Computed values

r²SCAN+rVV10 gives a W atom (in F5W; bonded to 5 F, and to O of the surface) of the adsorbed product of the step O-H* + WF6 → O-WF5* + HF on OH-terminated bixbyite In2O3(111) with a bridging OH density of 3.4 nm⁻² (adsorbate coverage of 0.56 per nm²) (remark: the product may have lower forms) a shortest bond length W-F of 1.84 Å, a longest bond length W-F of 1.93 Å, a bond length W-O (to the surface) of 1.75 Å and a height above the adsorbate-free surface's top heavy atom of 1.8 Å.